crystal; symmetry; system; method; remark; result
TiNbZn4; F-43m; neutral Ti-on-Zn antisite, 24-atom cell, from the pure elements; r2SCAN; -; formation energy E_f 0.55 eV
Ta2Nb2As7P; P1; -; PET-OMat-S (machine-learned potential); -; "isotropic aggregate VS 3.048 km s⁻¹; θD^el 382.6 K"
YSc4Pd5; P4/mmm, #123; (101)-oriented surface, 6.5 Å film; PBEsol; -; E_vac − EF 3.75 eV
Ca4PdAu2Ag; R-3m, #166; (11-20)-oriented surface, 12.6 Å film; HSE06; doubtful: it includes the strain energy of another functional's geometry; surface formation energy 0.61 J/m2